| compound | symmetry | functional | result |
|---|---|---|---|
| AgBiSTe | R3m | DFT (r2SCAN) | cell volume per atom 26 Å³ per atom |
| MnNiYZn | R3m | DFT (LDA) | magnetization M 0.8 μB per atom |
| Ge3N8Si2Sn | R-3m | DFT (r2SCAN) | cell volume per atom 10 Å³ per atom |
| Li3O | P-31m | DFT (PBEsol) | electronic DOS in a window of about ±0.2 eV centered on the Fermi energy 0.119 states/eV per atom |